1. clean ruthenium (0001) surface, reaction TiCl4 → TiCl3* + Cl* at a full inhibitor layer of acetic acid (bound by AcOH → C2H3O2* + ½ H2; 7.6 per nm²), less one molecule per cell,, 1.57 nm² cell: r2SCAN+rVV10 (remark: not checked against measurements; from a constrained structure, not a true saddle; includes a rearrangement of the surface; the top may be a constrained point on the way into the layer) energy of the transition state with respect to the separated reactants -0.28 eV, ΔETS = ETS(with inhibitor) − ETS(without inhibitor), best site on each surface 3.04 eV
2. amorphous SiO2 surface bearing 4.1 OH groups per nm², reaction O-H* + CoCp2 → O-Co(C5H5)* + CpH (CoCp2 = bis(cyclopentadienyl)cobalt) at a full inhibitor layer of acetic acid (bound by AcOH + OH* → C2H3O2* + H2O; 3.4 per nm²), less one molecule per cell,, 1.45 nm² cell: rev-vdW-DF2//r2SCAN+rVV10 (remark: not checked against measurements; one patch of a glass that a learned potential made; the slab has a lower form) energy of the transition state with respect to the separated reactants 1.07 eV, ETS − EIS, with the adsorbed state as initial state (IS) 1.64 eV, ΔETS = ETS(with inhibitor) − ETS(without inhibitor), best site on each surface 1.12 eV, final-state energy with products adsorbed, relative to reactants at infinite separation 0.13 eV